Calculated properties

amorphous indium gallium zinc oxide with an atomic ratio of In:Ga:Zn = 1:2:1, O atom (neighbours Ga at 1.83 Å (which has 4 O), Zn at 1.95 Å (4 O), Zn at 1.97 Å (4 O); 2.98 Å from the defect) at an O vacancy holding one H (charge -1; as H on metal; the missing O was bonded to 1 In, 1 Ga and 1 Zn; nearest metals Ga at 1.7 Å, In at 2.1 Å, Zn at 2.5 Å, Ga at 2.9 Å and Ga at 3.1 Å) | r²SCAN ΔSCF (remark: not checked against measurements; a learned potential made the glass; it may ionize in a larger cell; metals trap two of the electrons, and in HSE06 such forms are almost never as stable as charge +1; without the cell's charged background, about 0.2 eV higher per unit of positive charge) | O 1s BE shift vs. mean O BE of the defect-free film: 0.07 eV
α-quartz SiO2 [P3221], As on Si's site next to Ga on Si's site, charge 0, atom: O with 1 As at 1.65 Å and 1 Ga at 1.89 Å, 1.6 Å from the defect | HSE06 ΔSCF on r²SCAN geometries (remark: such values missed their lab check) | O 1s core-level shift relative to the perfect crystal: 0.14 eV
amorphous indium gallium zinc oxide with an atomic ratio of In:Ga:Zn = 1:3:2, O atom (neighbours Ga at 1.85 Å (which has 4 O), Ga at 1.99 Å (4 O), Zn at 1.99 Å (4 O), In at 2.37 Å (5 O); 2.45 Å from the defect) at an O vacancy (charge 0; the missing O was bonded to 2 In and 1 Ga; nearest metals In at 1.6 Å, Ga at 1.9 Å, In at 2.0 Å, Ga at 3.2 Å and Ga at 3.2 Å) | r²SCAN ΔSCF (remark: not checked against measurements; a learned potential made the glass) | O 1s BE shift vs. mean O BE of the defect-free film: 0.32 eV
hydroxylated β-Ga2O3(010), with 5.8 terminal OH and 5.8 bridging OH per nm², O atom (in GaHO; bonded to H and Ga) of the adsorbed product of the step (O)2GaEt* + H2O → (O)2Ga(OH)* + C2H6 (earlier: GaEt3 binds at O-H and loses Et as C2H6, then the grafted group loses Et as C2H6 to another O-H), coverage 0.73 per nm² | PBEsol ΔSCF on r²SCAN+rVV10 geometries (remark: not checked against measurements; the product may have lower forms) | O 1s BE shift from O with 2 bonded H neighbors in H2O vapor: -3.76 eV
SiO2 on polar GaN surfaces, O atom (bonded to 1 H at 0.97 Å and 2 Si at 1.78 Å; 1.9 Å from the defect's centre; 2.8 Å into the amorphous SiO2 from the interface at the Ga face (0001) of GaN) at a Ga dangling bond (backed by three N) with added H (charge +2; 1.1 Å into the amorphous SiO2 from the interface at the Ga face (0001) of GaN) in a stack | PBEsol ΔSCF on HSE06 geometries (remark: atoms' shifts narrowly missed their lab check; one small model of the interface; the passivant doesn't stay bonded at the defect; a bond of the stack has broken; the defect has rebonded away from its first site) | ΔBE(O 1s) vs. the interior mean of defect-free amorphous SiO2: 3.70 eV | initial-state component of the O 1s binding-energy shift, referenced to the average peak position inside the pristine a-SiO2: 3.64 eV | O 1s CLS, screening part (ref. mean line inside defect-free a-SiO2): 0.06 eV
uncovered (110) face of molybdenum, O atom (bonded to C and Si, and to 2 Mo of the surface) of intact adsorbed Si(OEt)4, adsorbed at a surface density of 0.89 × 10¹⁴ per cm² | PBEsol ΔSCF on r²SCAN+rVV10 geometries (remark: not checked against measurements; partly dissociated, with a bond stretched by over 18%) | core-level O 1s binding-energy shift (relative to O bonded to C and Si in gaseous Si(OEt)4, after adding the adsorbate-free surface's work function): -0.77 eV
model 2 of an amorphous SiO2 film on amorphous InGaZnO4, O atom (bonded to 2 Si at 1.67 to 1.73 Å and 1 In at 2.26 Å; 5.1 Å from the defect's centre; 1.8 Å into the amorphous SiO2 from the interface) at an O vacancy (charge 0; 0.4 Å into the amorphous SiO2 from the interface) in a stack | HSE06 ΔSCF (remark: atoms' shifts narrowly missed their lab check; one small model of the interface; includes a wider rearrangement of the stack) | O 1s core-level shift (CLS) referenced to the same atom in the defect-free cell: 0.72 eV
InGaZnO4 quenched into the amorphous state at 270 K ps⁻¹, O atom (neighbours Ga at 2.04 Å (which has 5 O), Zn at 2.10 Å (5 O), In at 2.25 Å (5 O), In at 2.29 Å (5 O); 3.76 Å from the defect) at an O vacancy holding one H (charge -1; as H on metal; the missing O was bonded to 2 In and 2 Zn; nearest metals Zn at 1.9 Å, In at 2.0 Å, In at 2.5 Å, Zn at 2.8 Å and In at 3.5 Å) | r²SCAN ΔSCF (remark: not checked against measurements; a learned potential made the glass; metals trap two of the electrons, and in HSE06 such forms are almost never as stable as charge +1; includes a lasting rearrangement of the glass; without the cell's charged background, about 0.2 eV higher per unit of positive charge) | O 1s BE shift vs. mean O BE of the defect-free film: -0.66 eV
a-HfO2 on a-In3GaZn2O8, O atom (bonded to 1 Ga at 1.91 Å, 1 Hf at 2.09 Å and 2 In at 2.16 to 2.33 Å; 2.2 Å from the defect's centre; 1.1 Å into the amorphous In3GaZn2O8 from the interface) at an O vacancy (charge +2; 1.6 Å into the amorphous In3GaZn2O8 from the interface) in a stack | r²SCAN ΔSCF on HSE06 geometries (remark: atoms' shifts narrowly missed their lab check; one small model of the interface; includes a wider rearrangement of the stack) | ΔBE(O 1s) vs. the interior mean of defect-free amorphous In3GaZn2O8: 0.98 eV
tetragonal O3SrTi [I4/mcm], Zn at the Ti position, charge -2, atom: O with 1 Ti at 1.83 Å, 1 Zn at 2.05 Å and 4 Sr at 2.59 to 2.88 Å, 2.0 Å from the defect | HSE06 ΔSCF on r²SCAN geometries (remark: such values missed their lab check) | O 1s BE shift referenced to the same crystallographic site in the pristine host: -0.20 eV | O 1s binding energy minus its site-averaged value in the defect-free lattice: -0.20 eV
orthorhombic Hf0.5Zr0.5O2(100) slab supported on non-crystalline SiO2, O atom (bonded to 1 Si at 1.62 Å and 1 Zr at 2.06 Å with an angle of 120°; 2.5 Å from the defect's centre; 0.5 Å into the amorphous SiO2 from the interface) at an O vacancy (charge 0; 1.8 Å into the orthorhombic Hf0.5Zr0.5O2 from the interface) in a stack | PBEsol ΔSCF on HSE06 geometries (remark: atoms' shifts narrowly missed their lab check; one small model of the interface; the alloy is an ordered stand-in) | O 1s core-level shift (CLS) referenced to the same atom in the defect-free cell: -0.07 eV | O 1s binding-energy shift excluding final-state screening, vs. the same atom with no defect: 0.14 eV | final-state (screening) contribution to the O 1s binding energy shift relative to the same atom in the defect-free structure: -0.21 eV
amorphous HfO2 on amorphous SiO2, O atom (bonded to 3 Hf at 2.02 to 2.40 Å; 3.8 Å from the defect's centre; 4.3 Å into the amorphous HfO2 from the interface) at a regular Hf atom (as a self-trapping site) (charge -1; spin moment 1 μB; 2.0 Å into the amorphous HfO2 from the interface) in a stack | HSE06 ΔSCF (remark: atoms' shifts narrowly missed their lab check; one small model of the interface; the mean of any spin-split line; includes a wider rearrangement of the stack) | ΔBE(O 1s) vs. the interior mean of defect-free amorphous HfO2: -0.74 eV
amorphous In-Ga-Zn oxide (In:Ga:Zn = 2:1:2), O atom (neighbours Ga at 1.95 Å (which has 4 O), Zn at 2.08 Å (4 O), In at 2.12 Å (6 O), In at 2.27 Å (6 O); 2.77 Å from the defect) at an O vacancy holding two H (charge 0; as two H on metals; the missing O was bonded to 2 In, 1 Ga and 1 Zn; nearest metals Zn at 1.9 Å, In at 2.2 Å, Ga at 2.3 Å, In at 2.6 Å and Zn at 3.1 Å) | r²SCAN ΔSCF (remark: not checked against measurements; a learned potential made the glass; includes a lasting rearrangement of the glass) | O 1s BE shift vs. mean O BE of the defect-free film: 0.17 eV
a-Al2O3 on a-InGaZnO4, O atom (bonded to 1 Ga at 1.88 Å, 1 Zn at 1.91 Å, 1 Cu at 2.09 Å and 1 In at 2.27 Å; bonded to the added Cu; 3.4 Å into the amorphous InGaZnO4 from the interface) at Cu on Ga's site with added H (charge 0; spin moment 1 μB; 1.6 Å into the amorphous InGaZnO4 from the interface) in a stack | HSE06 ΔSCF (remark: atoms' shifts narrowly missed their lab check; one small model of the interface; the mean of any spin-split line) | ΔBE(O 1s) vs. the interior mean of defect-free amorphous InGaZnO4: -0.33 eV
amorphous indium gallium zinc oxide with an atomic ratio of In:Ga:Zn = 1:3:6, O atom (of a hydroxyl; neighbours Ga at 1.86 Å (which has 4 O), Zn at 1.91 Å (4 O); H at 1.005 Å; 1.0 Å from the defect) at interstitial H (charge +1; as a hydroxyl; nearest metals Zn at 2.4 Å, Ga at 2.5 Å, Zn at 2.6 Å, Zn at 2.8 Å and Zn at 2.9 Å) | LAK ΔSCF on r²SCAN geometries (remark: a learned potential made the glass; without the cell's charged background, about 0.2 eV higher per unit of positive charge) | O 1s BE shift vs. mean O BE of the defect-free film: 1.54 eV
amorphous Ga-Zn-O with Ga:Zn = 2:1, O atom (of a hydroxyl; neighbours Ga at 1.86 Å (which has 4 O), Zn at 1.93 Å (4 O); H at 1.001 Å; 1.0 Å from the defect) at interstitial H (charge +1; as a hydroxyl; nearest metals Zn at 2.3 Å, Ga at 2.4 Å, Zn at 2.6 Å, Zn at 2.8 Å and Ga at 3.1 Å) | r²SCAN ΔSCF (remark: a learned potential made the glass; without the cell's charged background, about 0.2 eV higher per unit of positive charge) | O 1s BE shift vs. mean O BE of the defect-free film: 1.01 eV
amorphous In-Zn-O with In:Zn = 1:3, O atom (of a hydroxyl; neighbours Zn at 1.97 Å (which has 5 O), In at 2.10 Å (6 O); H at 1.011 Å; 1.01 Å from the defect) at interstitial H (charge +1; as a hydroxyl; nearest metals Zn at 2.3 Å, In at 2.5 Å, Zn at 2.7 Å, Zn at 2.7 Å and Zn at 2.8 Å) | HSE06 ΔSCF on r²SCAN geometries (remark: a learned potential made the glass; includes a lasting rearrangement of the glass; without the cell's charged background, about 0.2 eV higher per unit of positive charge) | O 1s BE shift vs. mean O BE of the defect-free film: 0.78 eV
GeO2/Ge(001) stack (structure 2), O atom (bonded to 2 Ge at 1.75 Å with an angle of 132°; 3.6 Å from the defect's centre; 1.0 Å into the Ge from the interface) at a Ge dangling bond (backed by two O and one Ge) (charge -1; 1.5 Å into the amorphous GeO2 from the interface) in a stack | r²SCAN ΔSCF on HSE06 geometries (remark: atoms' shifts narrowly missed their lab check; one small model of the interface; includes this model's interface dipole) | ΔBE(O 1s) vs. the interior mean of defect-free amorphous GeO2: -1.51 eV
Al2O3/Si(001) interface, O atom (bonded to 1 Si at 1.66 Å and 2 Al at 1.93 to 1.97 Å; 0.9 Å into the amorphous Al2O3 from the interface) in a stack | HSE06 ΔSCF (remark: atoms' shifts narrowly missed their lab check; one small model of the interface) | O 1s core-level shift with respect to the mean binding energy in the a-Al2O3 interior: -0.29 eV
amorphous In-Zn-O with In:Zn = 1:1, O atom (neighbours Zn at 1.94 Å (which has 4 O), In at 2.05 Å (5 O), Zn at 2.16 Å (4 O), In at 2.23 Å (6 O); 2.89 Å from the defect) at an O vacancy holding one H (charge +1; as H on metal; the missing O was bonded to 1 In and 3 Zn; nearest metals Zn at 1.9 Å, Zn at 2.0 Å, Zn at 2.2 Å, In at 2.4 Å and Zn at 3.0 Å) | HSE06 ΔSCF on r²SCAN geometries (remark: not checked against measurements; a learned potential made the glass; without the cell's charged background, about 0.2 eV higher per unit of positive charge) | O 1s BE shift vs. mean O BE of the defect-free film: -0.20 eV
a-HfO2 on a-Al2O3, O atom (bonded to 4 Hf at 2.11 to 2.59 Å; 4.5 Å from the defect's centre; 3.4 Å into the amorphous HfO2 from the interface) at an O vacancy (charge +1; spin moment 1 μB; 4.1 Å into the amorphous HfO2 from the interface) in a stack | PBEsol ΔSCF on HSE06 geometries (remark: atoms' shifts narrowly missed their lab check; one small model of the interface; the mean of any spin-split line; includes a wider rearrangement of the stack) | ΔBE(O 1s) vs. the interior mean of defect-free amorphous HfO2: -0.10 eV
HfO2/SiO2 on Si0.75Ge0.25(001) strained to Si, O atom (bonded to 2 Si at 1.61 to 1.62 Å with an angle of 137°; 4.0 Å from the defect's centre; 2.1 Å into the amorphous SiO2 from the SiO2/HfO2 interface nearest the channel's upper face) at interstitial H (charge -1; 2.2 Å into the amorphous SiO2 from the Si0.75Ge0.25/SiO2 interface at the channel's upper face) in a stack | r²SCAN ΔSCF on HSE06 geometries (remark: atoms' shifts narrowly missed their lab check; one small model of the interface; the alloy is an ordered stand-in; includes a wider rearrangement of the stack; atoms move off their sites) | O 1s core-level shift (CLS) referenced to the same atom in the defect-free cell: -0.11 eV
HfO4Zr [Pc], N at the O position, polar orthorhombic phase, Hf and Zr in alternate (001) planes, charge +3, on the O site with 2 Zr at 2.04 to 2.16 Å and 1 Hf at 2.13 Å, atom: O with 1 N at 1.45 Å, 2 Hf at 2.13 to 2.22 Å and 1 Zr at 2.58 Å, 1.4 Å from the defect | r²SCAN ΔSCF (remark: such values missed their lab check) | O 1s BE shift referenced to the same crystallographic site in the pristine host: 2.92 eV | O 1s binding energy minus its site-averaged value in the defect-free lattice: 2.70 eV | initial-state term of ΔE_B(O 1s) (defective minus perfect crystal, same site): 2.77 eV | final-state term of the O 1s CLS (referenced to the equivalent site in the defect-free bulk): 0.15 eV
amorphous In-Ga-Zn oxide (In:Ga:Zn = 2:2:1), O atom (of a hydroxyl; neighbours Ga at 1.99 Å (which has 4 O), In at 2.24 Å (6 O), In at 2.25 Å (6 O); H at 0.988 Å; 0.99 Å from the defect) at interstitial H (charge +1; as a hydroxyl; nearest metals In at 2.6 Å, Ga at 2.6 Å, In at 2.7 Å, Ga at 2.7 Å and Ga at 3.0 Å) | LAK ΔSCF on r²SCAN geometries (remark: a learned potential made the glass; without the cell's charged background, about 0.2 eV higher per unit of positive charge) | O 1s BE shift vs. mean O BE of the defect-free film: 2.38 eV
amorphous SiO2 on rutile SnO2(101), O atom (bonded to 3 Sn at 2.05 to 2.06 Å; 5.7 Å into the rutile SnO2 from the interface) in a stack | PBEsol ΔSCF on HSE06 geometries (remark: atoms' shifts narrowly missed their lab check; one small model of the interface) | core-level O 1s binding-energy shift (relative to the mean line inside the rutile SnO2): 0.11 eV | initial-state part of the O 1s shift (relative to the mean line inside the rutile SnO2): 0.10 eV | final-state (screening) part of the O 1s shift (relative to the mean line inside the rutile SnO2): 0.01 eV
HfO2/Si(001) interface, O atom (bonded to 2 Si at 1.64 Å with an angle of 157°; 1.6 Å from the defect's centre; 0.2 Å into the Si from the interface) at a Si dangling bond (backed by two Si and one O) (charge 0; spin moment 1 μB; 0.6 Å into the Si from the interface) in a stack | r²SCAN ΔSCF on HSE06 geometries (remark: atoms' shifts narrowly missed their lab check; one small model of the interface; the mean of any spin-split line; includes this model's interface dipole) | ΔBE(O 1s) vs. the interior mean of defect-free amorphous HfO2: 0.62 eV
amorphous Ga-Zn-O with Ga:Zn = 5:1, O atom (neighbours Ga at 1.85 Å (which has 4 O), Ga at 1.87 Å (4 O), Ga at 2.03 Å (4 O); 2.97 Å from the defect) at an O vacancy (charge +2; the missing O was bonded to 3 Ga and 1 Zn; nearest metals Ga at 1.9 Å, Zn at 2.4 Å, Ga at 2.4 Å, Ga at 2.5 Å and Ga at 3.2 Å) | r²SCAN ΔSCF (remark: not checked against measurements; a learned potential made the glass; without the cell's charged background, about 0.2 eV higher per unit of positive charge) | O 1s BE shift vs. mean O BE of the defect-free film: 0.59 eV
(0001) GaN capped with Al2O3, O atom (bonded to 3 Al at 1.81 to 1.94 Å; 2.1 Å from the defect's centre; 4.7 Å into the amorphous Al2O3 from the interface at the Ga face (0001) of GaN) at an O vacancy (charge 0; 4.8 Å into the amorphous Al2O3 from the interface at the Ga face (0001) of GaN) in a stack | PBEsol ΔSCF on HSE06 geometries (remark: atoms' shifts narrowly missed their lab check; one small model of the interface; the glass has partly ordered) | O 1s core-level shift (CLS) referenced to the same atom in the defect-free cell: 0.85 eV | O 1s binding-energy shift excluding final-state screening, vs. the same atom with no defect: 1.05 eV | final-state (screening) contribution to the O 1s binding energy shift relative to the same atom in the defect-free structure: -0.20 eV
uncovered (0001) face of ruthenium, O atom (bonded to H and C) of intact adsorbed EtCOOH, adsorbed at a surface density of 0.99 × 10¹⁴ per cm² | PBEsol ΔSCF on r²SCAN+rVV10 geometries (remark: not checked against measurements) | core-level O 1s binding-energy shift (relative to O bonded to H and C in gaseous EtCOOH, after adding the adsorbate-free surface's work function): -1.73 eV
amorphous indium gallium zinc oxide with an atomic ratio of In:Ga:Zn = 1:4:1, O atom (neighbours Ga at 1.86 Å (which has 5 O), Ga at 1.93 Å (4 O), Ga at 1.99 Å (4 O), Zn at 2.38 Å (5 O); 2.2 Å from the defect) at an O vacancy holding one H (charge +1; as H on metal; the missing O was bonded to 3 Ga; nearest metals Ga at 1.8 Å, Ga at 2.0 Å, Ga at 2.2 Å, Ga at 3.1 Å and Zn at 3.1 Å) | LAK ΔSCF on r²SCAN geometries (remark: not checked against measurements; a learned potential made the glass; without the cell's charged background, about 0.2 eV higher per unit of positive charge) | O 1s BE shift vs. mean O BE of the defect-free film: 1.00 eV
uncovered (0001) face of cobalt, O atom (in C5MoO5; bonded to C and Mo) of reacted Mo(CO)6 (split into C5MoO5 (on Co) and CO (on Co)), adsorbed at a surface density of 1.19 × 10¹⁴ per cm² | r²SCAN ΔSCF on r²SCAN+rVV10 geometries (remark: not checked against measurements; other products may be lower) | core-level shift (CLS) of O 1s, after addition of the surface's pre-adsorption work function, with respect to O bound to C in the free hexacarbonylmolybdenum(0) molecule: -3.67 eV | initial-state part of the O 1s shift (relative to O bonded to C in gaseous hexacarbonylmolybdenum, after adding the adsorbate-free surface's work function): -0.79 eV | final-state (screening) part of the O 1s shift (relative to O bonded to C in gaseous hexacarbonylmolybdenum, after adding the adsorbate-free surface's work function): -2.88 eV
amorphous In-Ga-Zn oxide (In:Ga:Zn = 3:1:2), O atom (neighbours Ga at 1.90 Å (which has 5 O), In at 2.04 Å (5 O), In at 2.20 Å (6 O)), defect-free, quenched sample 2 | HSE06 ΔSCF on r²SCAN geometries (remark: not checked against measurements; a learned potential made the glass) | O 1s BE shift vs. mean O BE of the defect-free film: -0.17 eV